Computed values

At the r²SCAN level, AgGaSiTe4 [I-4] shows an enthalpy of formation of -0.24 eV atom⁻¹.

According to r²SCAN, K<sub>6</sub>MgSi<sub>8</sub> [Pa-3] has an enthalpy of formation of -0.10 eV atom⁻¹.